First-principles data

formula	space group	case	theory	remark	result
amorphous In-Ga-Zn oxide (In:Ga:Zn = 2:1:2)	-	Zn atom (neighbours O at 1.90, 2.01 and 2.03 Å; H at 1.57 Å; nearest metal Zn at 2.79 Å; 1.57 Å from the defect) at an O vacancy with one H 3.2 Å away (charge -1; as H on metal; the missing O was bonded to 1 In, 1 Ga and 2 Zn; the metals nearest to the vacant site are Ga at 1.5 Å, In at 1.9 Å, Zn at 2.2 Å, In at 3.0 Å and In at 3.6 Å)	LAK ΔSCF on r2SCAN geometries	not checked against measurements; a learned potential made the glass; metals trap two of the electrons, and in HSE06 such forms are almost never as stable as charge +1; without the cell's charged background, about 0.2 eV higher per unit of positive charge	Zn 2p core-level shift (CLS) from the mean Zn binding energy in the pristine film 0.17 eV
amorphous InGaZnO4 (cooled at 270 K/ps)	-	Zn atom (neighbours O at 1.93, 2.01 and 2.02 Å; H at 1.65 Å; nearest metal Zn at 2.98 Å; 1.65 Å from the defect) at an O vacancy with one H 4.0 Å away (charge +1; as H on metal; the missing O was bonded to 1 In and 2 Zn; the metals nearest to the vacant site are Zn at 1.8 Å, In at 2.2 Å, Zn at 2.3 Å, In at 2.8 Å and Ga at 3.1 Å)	LAK ΔSCF on r2SCAN geometries	not checked against measurements; a learned potential made the glass; includes a lasting rearrangement of the glass; without the cell's charged background, about 0.2 eV higher per unit of positive charge	Zn 2p core-level shift (CLS) from the mean Zn binding energy in the pristine film 0.29 eV
β-Ga2O3	C2/m	F on O's site next to Zn on Ga's site, charge 0, on the O site with 3 Ga at 1.84 to 1.94 Å and the Ga site with 4 O at 1.84 to 1.87 Å, atom: Zn with 3 O at 1.87 to 1.90 Å and 1 F at 2.09 Å, part of the defect	HSE06 ΔSCF on r2SCAN geometries	such values missed their lab check, which had only other elements	Zn 2p BE shift referenced to the zinc-on-gallium defect with charge -1 1.01 eV
amorphous Ga-Zn mixed oxide with a molar Ga-to-Zn ratio of 1:5	-	Zn atom (neighbours O at 1.94, 1.94 and 2.05 Å; H at 1.62 Å; nearest metal Zn at 2.93 Å; 1.62 Å from the defect) at an O vacancy holding one H (charge -1; as H on metal; the missing O was bonded to 5 Zn; nearest metals Zn at 2.0 Å, Zn at 2.0 Å, Zn at 2.2 Å, Zn at 2.4 Å and Zn at 2.5 Å)	r2SCAN ΔSCF	not checked against measurements; a learned potential made the glass; it may ionize in a larger cell; metals trap two of the electrons, and in HSE06 such forms are almost never as stable as charge +1; without the cell's charged background, about 0.2 eV higher per unit of positive charge	Zn 2p core-level shift (CLS) from the mean Zn binding energy in the pristine film -0.15 eV
amorphous In-Ga-Zn oxide (In:Ga:Zn = 4:1:1)	-	Zn atom (with a share of the trapped electrons; neighbours O at 1.93, 1.94 and 2.15 Å; nearest metal In at 2.64 Å; 1.76 Å from the defect) at an O vacancy with one H 3.6 Å away (charge -1; as H on metal; the missing O was bonded to 2 In, 1 Ga and 1 Zn; the metals nearest to the vacant site are Zn at 1.8 Å, In at 1.8 Å, Zn at 2.5 Å, In at 2.7 Å and In at 3.5 Å)	r2SCAN ΔSCF	not checked against measurements; a learned potential made the glass; it may ionize in a larger cell; metals trap two of the electrons, and in HSE06 such forms are almost never as stable as charge +1; without the cell's charged background, about 0.2 eV higher per unit of positive charge	Zn 2p core-level shift (CLS) from the mean Zn binding energy in the pristine film -0.20 eV
amorphous Ga-Zn mixed oxide with a molar Ga-to-Zn ratio of 1:2	-	Zn atom (neighbours O at 1.89, 1.98 and 1.99 Å; nearest metal Zn at 2.72 Å; 2.09 Å from the defect) at an O vacancy (charge +2; the missing O was bonded to 1 Ga and 3 Zn; nearest metals Zn at 2.1 Å, Ga at 2.3 Å, Zn at 2.5 Å, Zn at 2.7 Å and Zn at 2.9 Å)	r2SCAN ΔSCF	not checked against measurements; a learned potential made the glass; includes a lasting rearrangement of the glass; without the cell's charged background, about 0.2 eV higher per unit of positive charge	Zn 2p core-level shift (CLS) from the mean Zn binding energy in the pristine film 0.98 eV
In-Ga-Zn oxide (amorphous, 2:1:3 metal atomic ratio)	-	Zn atom (with a share of the trapped electrons; neighbours O at 1.95 and 2.01 Å; nearest metal Zn at 2.43 Å; 1.57 Å from the defect) at an O vacancy (charge 0; the missing O was bonded to 1 In, 1 Ga and 2 Zn; nearest metals Zn at 1.6 Å, Zn at 1.6 Å, In at 2.0 Å, Ga at 2.3 Å and Zn at 3.3 Å)	HSE06 ΔSCF on r2SCAN geometries	not checked against measurements; a learned potential made the glass	Zn 2p core-level shift (CLS) from the mean Zn binding energy in the pristine film 0.05 eV
In-Ga-Zn oxide (amorphous, 1:3:6 metal atomic ratio)	-	Zn atom (neighbours O at 1.98, 2.00 and 2.05 Å; H at 1.62 Å; nearest metal Zn at 3.00 Å; 1.62 Å from the defect) at an O vacancy with one H 2.9 Å away (charge -1; as H on metal; the missing O was bonded to 1 Ga and 2 Zn; the metals nearest to the vacant site are Ga at 1.5 Å, Zn at 1.7 Å, Zn at 1.8 Å, Zn at 2.7 Å and Ga at 3.3 Å)	HSE06 ΔSCF on r2SCAN geometries	not checked against measurements; a learned potential made the glass; metals trap two of the electrons, and in HSE06 such forms are almost never as stable as charge +1; without the cell's charged background, about 0.2 eV higher per unit of positive charge	Zn 2p core-level shift (CLS) from the mean Zn binding energy in the pristine film -0.03 eV
amorphous InGaZn$_4$O$_7$ with an amorphous HfO$_2$ overlayer	-	Zn atom (bonded to 4 O at 1.88 to 2.02 Å; 5.0 Å from the defect's centre; 6.9 Å into the amorphous InGaZn4O7 from the other interface) at N on O's site with added H (charge +6; 4.0 Å into the amorphous InGaZn4O7 from the interface) in a stack	PBEsol ΔSCF on HSE06 geometries	atoms' shifts narrowly missed their lab check; one small model of the interface; includes a wider rearrangement of the stack; an unsure alignment; atoms move off their sites	ΔBE(Zn 2p) vs. the interior mean of defect-free amorphous InGaZn$_4$O$_7$ 0.04 eV; initial-state contribution to the Zn 2p core-level shift relative to the mean line position inside defect-free amorphous InGaZn$_4$O$_7$ 0.16 eV; Zn 2p CLS, screening part (ref. mean line inside defect-free a-InGaZn$_4$O$_7$) -0.12 eV
a-SiO$_2$/a-InGaZnO$_4$ stack (model 2)	-	Zn atom (bonded to 4 O at 1.95 to 2.17 Å; 4.5 Å from the defect's centre; 0.9 Å into the amorphous InGaZnO4 from the interface) at an O vacancy with 2 N in place of 2 O beside it (charge +5; spin moment 1 μB; 4.0 Å into the amorphous InGaZnO4 from the interface) in a stack	HSE06 ΔSCF	atoms' shifts narrowly missed their lab check; one small model of the interface; the mean of any spin-split line; includes a wider rearrangement of the stack; an unsure alignment; atoms move off their sites; the defect has rebonded away from its first site	ΔBE(Zn 2p) vs. the interior mean of defect-free amorphous InGaZnO$_4$ 1.78 eV
amorphous Ga-Zn mixed oxide with a molar Ga-to-Zn ratio of 5:1	-	Zn atom (neighbours O at 1.93, 2.04, 2.07, 2.22, 2.40 and 2.41 Å; nearest metal Ga at 2.98 Å), defect-free, quenched sample 3	HSE06 ΔSCF on r2SCAN geometries	not checked against measurements; a learned potential made the glass	Zn 2p core-level shift (CLS) from the mean Zn binding energy in the pristine film 0.10 eV
amorphous In-Ga-Zn oxide (In:Ga:Zn = 1:1:2)	-	Zn atom (neighbours O at 1.88, 1.89 and 1.95 Å; nearest metal Ga at 2.95 Å; 2.3 Å from the defect) at an O vacancy (charge +2; the missing O was bonded to 1 Ga and 3 Zn; nearest metals Zn at 2.2 Å, Zn at 2.3 Å, Zn at 2.3 Å, Ga at 2.7 Å and Zn at 3.2 Å)	HSE06 ΔSCF on r2SCAN geometries	not checked against measurements; a learned potential made the glass; without the cell's charged background, about 0.2 eV higher per unit of positive charge	Zn 2p core-level shift (CLS) from the mean Zn binding energy in the pristine film 1.01 eV
wurtzite AlN	P63mc	Zn on Al's site next to Zr on Al's site, charge 0, atom: Zn with 4 N at 2.00 to 2.06 Å, part of the defect	r2SCAN ΔSCF	such values missed their lab check, which had only other elements	Zn 2p BE shift referenced to the zinc-on-aluminum defect with charge -1 0.63 eV; initial-state Zn 2p binding-energy shift with respect to the Zn_Al defect with charge -1 0.71 eV; core-hole screening contribution to the Zn 2p binding-energy shift with respect to substitutional Zn_Al with charge -1 -0.08 eV
amorphous In-Zn oxide (In:Zn = 1:3)	-	Zn atom (neighbours O at 1.97, 2.00 and 2.06 Å; H at 1.63 Å; nearest metal Zn at 2.89 Å; 1.63 Å from the defect) at an O vacancy with one H 3.4 Å away (charge -1; as H on metal; the missing O was bonded to 4 Zn; the metals nearest to the vacant site are In at 1.8 Å, Zn at 1.9 Å, Zn at 1.9 Å, Zn at 2.7 Å and Zn at 3.1 Å)	r2SCAN ΔSCF	not checked against measurements; a learned potential made the glass; it may ionize in a larger cell; metals trap two of the electrons, and in HSE06 such forms are almost never as stable as charge +1; without the cell's charged background, about 0.2 eV higher per unit of positive charge	Zn 2p core-level shift (CLS) from the mean Zn binding energy in the pristine film 0.25 eV
amorphous Ga-Zn mixed oxide with a molar Ga-to-Zn ratio of 1:1	-	Zn atom (neighbours O at 1.91, 2.01, 2.10 and 2.11 Å; nearest metal Ga at 3.14 Å), defect-free, quenched sample 6	LAK ΔSCF on r2SCAN geometries	not checked against measurements; a learned potential made the glass	Zn 2p core-level shift (CLS) from the mean Zn binding energy in the pristine film 0.32 eV
amorphous In-Zn oxide (In:Zn = 1:1)	-	Zn atom (with a share of the trapped electrons; neighbours O at 1.93, 1.98 and 2.05 Å; nearest metal In at 2.63 Å; 2.48 Å from the defect) at interstitial H (charge -1; as a hydroxyl; nearest metals Zn at 2.5 Å, Zn at 2.5 Å, In at 2.6 Å, In at 2.9 Å and In at 3.1 Å)	HSE06 ΔSCF on r2SCAN geometries	not checked against measurements; a learned potential made the glass; it may ionize in a larger cell; metals trap two of the electrons, and in HSE06 such forms are almost never as stable as charge +1; includes a lasting rearrangement of the glass; without the cell's charged background, about 0.2 eV higher per unit of positive charge	Zn 2p core-level shift (CLS) from the mean Zn binding energy in the pristine film -0.14 eV
sphalerite (zinc monosulfide)	-	sulfur divacancy, charge -2, atom: Zn with 2 S at 2.41 to 2.52 Å and 2 Zn at 2.56 to 2.58 Å, 2.2 Å from the defect	HSE06 ΔSCF on r2SCAN geometries	such values missed their lab check, which had only other elements	ΔBE(Zn 2p) vs. defect-free bulk -1.08 eV
sphalerite zinc monoselenide	-	complex of a selenium vacancy and a nitrogen-on-selenium substitution, charge +1, atom: Zn with 1 N at 1.91 Å and 2 Se at 2.46 Å, 1.9 Å from the defect	PBEsol ΔSCF on r2SCAN geometries	such values missed their lab check, which had only other elements	ΔBE(Zn 2p) vs. defect-free bulk 0.40 eV
In-Ga-Zn oxide (amorphous, 2:3:1 metal atomic ratio)	-	Zn atom (neighbours O at 1.93, 1.95 and 2.18 Å; H at 1.60 Å; nearest metal Zn at 2.82 Å; 1.6 Å from the defect) at interstitial H (charge -1; as H on metal; nearest metals Zn at 1.6 Å, Zn at 1.8 Å, In at 2.6 Å, Ga at 3.1 Å and Ga at 3.4 Å)	LAK ΔSCF on r2SCAN geometries	not checked against measurements; a learned potential made the glass; usually not the lowest form at this charge; includes a lasting rearrangement of the glass; without the cell's charged background, about 0.2 eV higher per unit of positive charge	Zn 2p core-level shift (CLS) from the mean Zn binding energy in the pristine film 0.65 eV
amorphous In-Zn mixed oxide with a molar In-to-Zn ratio of 1:2	-	Zn atom (neighbours O at 1.95, 1.95 and 2.01 Å; H at 1.60 Å; nearest metal Zn at 2.67 Å; 1.6 Å from the defect) at an O vacancy holding one H (charge -1; as H on metal; the missing O was bonded to 4 Zn; nearest metals Zn at 1.7 Å, Zn at 1.7 Å, Zn at 1.9 Å, Zn at 2.3 Å and Zn at 3.2 Å)	LAK ΔSCF on r2SCAN geometries	not checked against measurements; a learned potential made the glass; it may ionize in a larger cell; metals trap two of the electrons, and in HSE06 such forms are almost never as stable as charge +1; without the cell's charged background, about 0.2 eV higher per unit of positive charge	Zn 2p core-level shift (CLS) from the mean Zn binding energy in the pristine film 0.29 eV
In-Ga-Zn oxide (amorphous, 1:3:2 metal atomic ratio)	-	Zn atom (neighbours O at 1.93, 1.94 and 2.05 Å; H at 1.62 Å; nearest metal Ga at 3.11 Å; 1.62 Å from the defect) at an O vacancy holding one H (charge -1; as H on metal; the missing O was bonded to 2 Ga and 1 Zn; nearest metals Ga at 1.5 Å, Ga at 1.7 Å, Zn at 2.3 Å, Ga at 3.2 Å and Ga at 3.3 Å)	HSE06 ΔSCF on r2SCAN geometries	not checked against measurements; a learned potential made the glass; metals trap two of the electrons, and in HSE06 such forms are almost never as stable as charge +1; without the cell's charged background, about 0.2 eV higher per unit of positive charge	Zn 2p core-level shift (CLS) from the mean Zn binding energy in the pristine film -0.28 eV
zinc-blende gallium monoarsenide	-	complex of a zinc-on-gallium substitution and a nitrogen-on-arsenic substitution, charge -1, atom: Zn with 1 N at 2.12 Å and 3 As at 2.51 Å, part of the defect	HSE06 ΔSCF on r2SCAN geometries	such values missed their lab check, which had only other elements; one k-point can split like atoms by about 0.3 eV	Zn 2p BE shift referenced to the zinc-on-gallium defect with charge -1 0.21 eV
amorphous InGaZn$_4$O$_7$ with an amorphous Al$_2$O$_3$ overlayer	-	Zn atom (bonded to 3 O at 1.97 to 2.07 Å and 1 N at 2.00 Å; bonded to the added N; 3.1 Å into the amorphous InGaZn4O7 from the interface) at an O vacancy with added N (charge +4; spin moment 1 μB; 1.7 Å into the amorphous InGaZn4O7 from the interface) in a stack	PBEsol ΔSCF on HSE06 geometries	atoms' shifts narrowly missed their lab check; one small model of the interface; the mean of any spin-split line; includes a wider rearrangement of the stack; atoms move off their sites	Zn 2p CLS vs. the same atom with the defect absent 0.72 eV
In-Ga-Zn oxide (amorphous, 5:1:3 metal atomic ratio)	-	Zn atom (neighbours O at 1.98, 2.02 and 2.04 Å; H at 1.70 Å; nearest metal Zn at 2.92 Å; 1.7 Å from the defect) at an O vacancy holding one H (charge +1; as H on metal; the missing O was bonded to 2 In and 2 Zn; nearest metals In at 1.9 Å, Zn at 2.0 Å, Zn at 2.4 Å, In at 2.6 Å and Ga at 3.5 Å)	HSE06 ΔSCF on r2SCAN geometries	not checked against measurements; a learned potential made the glass; without the cell's charged background, about 0.2 eV higher per unit of positive charge	Zn 2p core-level shift (CLS) from the mean Zn binding energy in the pristine film 0.78 eV
In-Ga-Zn oxide (amorphous, 3:1:1 metal atomic ratio)	-	Zn atom (neighbours O at 1.96, 2.00, 2.18 and 2.29 Å; H at 1.57 Å; nearest metal Ga at 2.94 Å; 1.57 Å from the defect) at interstitial H (charge -1; as H on metal; nearest metals Zn at 1.6 Å, In at 2.0 Å, In at 2.7 Å, Ga at 3.1 Å and In at 3.4 Å)	r2SCAN ΔSCF	not checked against measurements; a learned potential made the glass; usually not the lowest form at this charge; without the cell's charged background, about 0.2 eV higher per unit of positive charge	Zn 2p core-level shift (CLS) from the mean Zn binding energy in the pristine film 0.07 eV
amorphous In-Ga-Zn oxide (In:Ga:Zn = 3:1:2)	-	Zn atom (neighbours O at 2.01, 2.08, 2.11, 2.13, 2.18 and 2.43 Å; nearest metal Ga at 2.77 Å; 3.75 Å from the defect) at an O vacancy (charge +2; the missing O was bonded to 3 In; nearest metals In at 2.5 Å, In at 2.6 Å, In at 3.0 Å, Zn at 3.2 Å and Zn at 3.4 Å)	r2SCAN ΔSCF	not checked against measurements; a learned potential made the glass; without the cell's charged background, about 0.2 eV higher per unit of positive charge	Zn 2p core-level shift (CLS) from the mean Zn binding energy in the pristine film -0.11 eV
In-Ga-Zn oxide (amorphous, 1:1:4 metal atomic ratio)	-	metal with a share of the trapped electrons at an O vacancy holding one H (charge -1; with two electrons trapped on metals)	r2SCAN ΔSCF	not checked against measurements; a learned potential made the glass; without the cell's charged background, about 0.2 eV higher per unit of positive charge; most sites may ionize in a larger cell; some sites include a lasting rearrangement of the glass; most sites are probably less stable than at charge +1	minimum Zn 2p core-level binding-energy shift over 14 Zn sites (relative to the Zn mean in the defect-free film) -0.28 eV; shift in Zn 2p core-electron binding energy (ΔCEBE) from the Zn average of the film without defects, maximum of 14 zinc sites 0.37 eV; Zn 2p BE shift vs. the defect-free film's Zn mean (average of the 9 sites with 3 O as bonded neighbors) -0.01 eV
amorphous In$_3$GaZn$_2$O$_8$ with an amorphous HfO$_2$ overlayer	-	Zn atom (bonded to 1 H at 1.79 Å and 3 O at 1.90 to 1.98 Å; bonded to the added H; 1.4 Å into the amorphous In3GaZn2O8 from the interface) at an O vacancy with added 2 H (charge +2; 0.4 Å into the amorphous In3GaZn2O8 from the interface) in a stack	PBEsol ΔSCF on HSE06 geometries	atoms' shifts narrowly missed their lab check; one small model of the interface	Zn 2p CLS vs. the same atom with the defect absent 0.95 eV; Zn 2p initial-state shift referenced to the same atom without the defect 1.22 eV; ΔE$_B$^final(Zn 2p), screening term only, vs. the same atom without the defect -0.27 eV
amorphous In-Zn oxide (In:Zn = 1:5)	-	nearest metal to an H on metal at an O vacancy holding two H (charge +2)	LAK ΔSCF on r2SCAN geometries	not checked against measurements; a learned potential made the glass; without the cell's charged background, about 0.2 eV higher per unit of positive charge; some sites include a lasting rearrangement of the glass	average Zn 2p binding energy shift for 5 sites occupied by Zn, with respect to the Zn average in the defect-free film 0.23 eV; minimum Zn 2p core-level binding-energy shift over 5 Zn sites (relative to the Zn mean in the defect-free film) 0.11 eV; shift in Zn 2p core-electron binding energy (ΔCEBE) from the Zn average of the film without defects, maximum of 5 zinc sites 0.36 eV
amorphous In-Zn mixed oxide with a molar In-to-Zn ratio of 2:1	-	Zn atom (neighbours O at 1.92, 1.93, 1.93 and 2.25 Å; nearest metal In at 3.23 Å; 2.86 Å from the defect) at interstitial H (charge +1; as a hydroxyl; nearest metals In at 2.5 Å, In at 2.6 Å, Zn at 2.7 Å, In at 2.8 Å and Zn at 2.9 Å)	HSE06 ΔSCF on r2SCAN geometries	not checked against measurements; a learned potential made the glass; without the cell's charged background, about 0.2 eV higher per unit of positive charge	Zn 2p core-level shift (CLS) from the mean Zn binding energy in the pristine film 0.16 eV
amorphous Ga-Zn mixed oxide with a molar Ga-to-Zn ratio of 2:1	-	Zn atom (with a share of the trapped electrons; neighbours O at 1.90, 2.01 and 2.46 Å; nearest metal Ga at 2.36 Å; 2.55 Å from the defect) at interstitial H (charge -1; as a hydroxyl; nearest metals Ga at 2.4 Å, Zn at 2.5 Å, Zn at 2.6 Å, Zn at 2.6 Å and Ga at 2.7 Å)	HSE06 ΔSCF on r2SCAN geometries	not checked against measurements; a learned potential made the glass; metals trap two of the electrons; includes a lasting rearrangement of the glass; without the cell's charged background, about 0.2 eV higher per unit of positive charge	Zn 2p core-level shift (CLS) from the mean Zn binding energy in the pristine film -0.09 eV
amorphous In-Ga-Zn oxide (In:Ga:Zn = 4:2:3)	-	Zn atom (with a share of the trapped electrons; neighbours O at 1.94 and 2.05 Å; H at 1.69 Å; nearest metal Ga at 2.46 Å; 1.45 Å from the defect) at an O vacancy with one H 2.2 Å away (charge -1; as H on metal; the missing O was bonded to 1 In, 1 Ga and 2 Zn; the metals nearest to the vacant site are Zn at 1.4 Å, Ga at 1.5 Å, Zn at 2.0 Å, In at 2.4 Å and Zn at 3.4 Å)	HSE06 ΔSCF on r2SCAN geometries	not checked against measurements; a learned potential made the glass; it may ionize in a larger cell; metals trap two of the electrons, and in HSE06 such forms are almost never as stable as charge +1; without the cell's charged background, about 0.2 eV higher per unit of positive charge	Zn 2p core-level shift (CLS) from the mean Zn binding energy in the pristine film 0.10 eV